| crystal | symmetry | case | theory | remark | result | lab value |
|---|---|---|---|---|---|---|
| wurtzite indium phosphide | - | - | GFN1-xTB (tight binding) | - | minimum optical phonon frequency ω_min at the Γ point (imaginary modes negative) 46.24 cm^-1 | - |
| orthorhombic AgCuSe (copper silver selenide) | Cmcm | +1.8% shear, axes [001] and [100] | DFT (r2SCAN) | - | minimum optical phonon frequency ω_min at the Γ point (imaginary modes negative) 19.21 cm^-1 | - |
| tetragonal TaRuCoPt | P4mm | - | PET-OMat-S (machine-learned potential) | - | minimum optical phonon frequency ω_min at the Γ point (imaginary modes negative) 107.1 cm^-1 | - |
| WO3 | Pm-3m | - | DFT (PBE) | - | minimum optical phonon frequency ω_min at the Γ point (imaginary modes negative) -289.0 cm^-1 | - |
| PbSi4C4Sn | P3m1 | - | PET-MAD-S 1.6 (machine-learned potential) | - | minimum optical phonon frequency ω_min at the Γ point (imaginary modes negative) 30.23 cm^-1 | - |
| rhombohedral Sb2Te3 (antimony telluride) | R-3m | ε_biax = +2% in the (0001) plane, all other strains zero | PBE+D3(BJ) | - | minimum optical phonon frequency ω_min at the Γ point (imaginary modes negative) 48.80 cm^-1 | - |
| rutile-type silica | - | +1.5% uniaxial deformation along [100] | DFT (PBEsol) | - | minimum optical phonon frequency ω_min at the Γ point (imaginary modes negative) 221.6 cm^-1; mean clamped-ion dielectric constant 3.472 | unstrained SiO2 (phase not stated): electronic permittivity = 2.3 (square of refractive index) |
| rock-salt LiCl | Fm-3m | +1% uniaxial strain along [111] | BLYP | - | minimum optical phonon frequency ω_min at the Γ point (imaginary modes negative) 110.2 cm^-1 | - |
| trigonal SnO2 (tin dioxide) | P3_121 | - | SevenNet-l3i5+D3(BJ) (machine-learned potential) | - | minimum optical phonon frequency ω_min at the Γ point (imaginary modes negative) 92.64 cm^-1 | - |
| hexagonal diamond (carbon) | - | - | SCC-DFTB (tight binding) | - | minimum optical phonon frequency ω_min at the Γ point (imaginary modes negative) 572.6 cm^-1 | - |
| Tl | P63/mmc | +1% biaxial strain in the (0001) plane | DFT (r2SCAN) | doubtful: the k-mesh, or the interpolation on it, may be too coarse | minimum optical phonon frequency ω_min at the Γ point (imaginary modes negative) 31.49 cm^-1 | - |
| monoclinic Mg3Be3Zn2S8 | C2/m | - | MACE-MPA-0+D3(BJ) (machine-learned potential) | - | minimum optical phonon frequency ω_min at the Γ point (imaginary modes negative) -64.32 cm^-1 | - |